Simulation summary

* Mg2PtAuSnSb in R3m: r2SCAN+rVV10 energy relative to competing phases 2 meV atom⁻¹